{"formula": "KZnNpS3", "sg": "Cmcm, No. 63", "xc": "r2SCAN+rVV10", "electron m* (∥ a) [m_e]": 0.21, "effective electron mass in the b direction [m_e]": 1.4, "me*[001] [m_e]": 1.4}
{"formula": "Sc2CoAl3", "sg": "P6_3/mmc, No. 194", "xc": "r2SCAN", "minimum cobalt–aluminum bond distance d_min [angstrom]": 2.55, "minimum scandium–aluminum bond distance d_min [angstrom]": 2.96}
{"formula": "Cu2OSe", "sg": "Cmcm, No. 63", "xc": "r2SCAN", "shear modulus G [GPa]": 17.2, "Young's modulus [GPa]": 48.6, "lateral contraction ratio ν": 0.42, "density ρ [g/cm³]": 6.65, "modulus of hydrostatic compression [GPa]": 92.6, "elastic anisotropy index Aᵁ": 2.4}
{"formula": "LaScGe", "sg": "P4/nmm, No. 129", "xc": "r2SCAN", "average Bader volume of La [Å^3]": 27.6, "average Bader volume of Sc [Å^3]": 14.3, "average Bader volume of Ge [Å^3]": 36.0}
{"formula": "ZnGaSb2", "sg": "I-42d, No. 122", "xc": "r2SCAN+rVV10", "EF-referenced center of mass of the occupied Sb 5s partial DOS [eV]": -8.93, "occupation n_5p per Sb atom": 3.7, "EF-referenced center of mass of the occupied Sb 5p partial DOS [eV]": -2.17}
{"formula": "Sr2MgGa4Ge3", "sg": "P-4m2, No. 115", "xc": "r2SCAN", "reflectance trough wavelength [nm]": 400, "R at the reflectance dip [%]": 56}
{"formula": "TlBi5S8", "sg": "Cm, No. 8", "xc": "r2SCAN+rVV10", "Tl-site Vzz [×10²¹ V/m²]": -9.31, "η of the EFG at Tl": 0.76}
{"formula": "Ac2HfP2N6", "sg": "R-3m, No. 166", "xc": "r2SCAN shifted to the HSE06 gap", "n(E ⊥ c) at 589 nm": 2.61, "refractive index along the c axis at 589 nm": 2.53}
{"formula": "KAsOF4", "sg": "P2_1/c, No. 14", "xc": "r2SCAN", "E_f [eV atom⁻¹]": -2.44}
{"formula": "La4RuSeS2", "sg": "P2/m, No. 10", "xc": "r2SCAN+rVV10", "unscreened Drude plasma frequency ħω_p [eV]": 2.69, "lowest principal unscreened plasma frequency [eV]": 2.17, "lowest volume plasmon energy Ep [eV]": 11.40, "αs (opaque sample) [%]": 63, "visible transmittance T_vis at a film thickness of 10 nm [%]": 42, "width of the hyperbolic frequency range [eV]": 0.00}
{"formula": "Li2NiSi3", "sg": "P63/mmc", "xc": "r2SCAN", "ε″ (interband, 3 eV)": 18, "ε″ (interband, 5 eV)": 9.6}
{"formula": "Y2Zn6In", "sg": "P-3m1, No. 164", "xc": "r2SCAN", "400–700 nm absorption cross section per volume of a sphere in water in the small-particle limit [μm²/μm³]": 17, "700–1350 nm absorption cross section per volume of a sphere in water in the small-particle limit [μm²/μm³]": 4.3}